First-principles data

formula & symmetry & case & theory & remark & result \\
\hline
tungsten(IV) sulfide & - & v$_{\mathrm{S}}$[0] center in a sheet, 36-atom cell & PBEsol & - & VBM depth below vacuum 5.77 eV \\
HfSnS$_2$Te$_2$ & Pm & two-dimensional structure, 1 layer & PBE+D3(BJ) & - & cleavage energy 0.34 J/m^2 \\
ordered In$_{0.5}$Ga$_{0.5}$P$_{0.5}$As$_{0.5}$ & I2$_1$2$_1$2$_1$ & - & SevenNet-0 (machine-learned potential) & - & arithmetic mean of the Voigt and Reuss shear moduli 25.19 GPa; Hill Young's modulus E$_H$ 66.14 GPa; alloy formation enthalpy from the P$\bar{4}$m2 parent compounds In$_2$PAs and Ga$_2$PAs 11.11 meV/atom; Poisson's ratio (Voigt–Reuss–Hill average) 0.313; empirically estimated Vickers hardness 3.803 GPa; isotropic aggregate V$_P$ 4.360 km/s \\
ordered Ta$_3$Ge$_{0.5}$Si$_{0.5}$ & Pm$\bar{3}$ & As$_{\mathrm{Si}}$ center, 1 in 4 & MACE-MPA-0 (machine-learned potential) & - & substitutional energy 0.54 eV \\
ordered In$_{0.4}$Ga$_{0.4}$Al$_{0.2}$As & Imm2 & (100) surface, 8.2 Å film & PBEsol & - & surface energy 0.63 J/m^2 \\
alpha-germanium(II) sulfide & - & two-dimensional structure, 2 layers & LDA & - & cleavage energy 0.54 J/m^2 \\
ordered InAl$_{0.5}$Ga$_{0.5}$O$_3$ & Cm & - & PBEsol & - & crystallographic density D$_x$ 5.789 g/cm³; average nearest-neighbor distance 1.873 Å; unit-cell parameter a 12.93 Å; b 3.202 Å; c 5.972 Å; conventional unit cell angle β 101.4 deg \\
ordered Sc$_{0.25}$In$_{0.25}$Al$_{0.5}$N & Pm & - & MACE-MPA-0+D3(BJ) (machine-learned potential) & - & ΔH$_f$ -1.18 eV per atom \\
ordered Cd$_{0.5}$Hg$_{0.5}$S$_{0.75}$Se$_{0.25}$ & Pmm2 & - & LDA & - & computed VBM–CBM gap 0.00 eV \\
L11 PtCu & - & (10$\bar{1}$0) surface, 6.3 Å film & BLYP & - & electron work function 4.91 eV \\
ThOSe & P4/nmm & (100) surface, 4.0 Å film & PBEsol & - & electron affinity χ 3.29 eV \\
ordered NbZr$_{0.5}$Ti$_{0.5}$O$_4$ & I4/mmm & - & PBEsol & - & volume 10.1 A^3/atom \\
Pb$_3$SnS$_4$ & P4/mmm & Tl$_{\mathrm{Sn}}$ center, 1 in 4 & MACE-MPA-0 (machine-learned potential) & - & substitutional energy 0.07 eV \\
Sb2SSeTe & R3m, no. 160 & P(S), -1.5% biaxial strain in the (0001) plane, 1/7 doping & PBE+D3(BJ) & - & unit-cell parameter a 3.997 Å; c 28.59 Å; average of the 6 shortest interatomic distances from the doping site 2.805 Å; change in average atomic volume -0.369 % \\
NaCl-type lithium hydride & - & Pb$_{\mathrm{Li}}$ center, 1 in 27 & HSE06 & doubtful & total magnetic moment per cell 0.250 μ_B; largest local spin magnetic moment μ$_{spin}$ 0.046 μ_B \\
Li$_2$Au$_5$ & C2/m & (100) surface, 14.0 Å film & PBEsol & - & surface energy 0.90 J/m^2 \\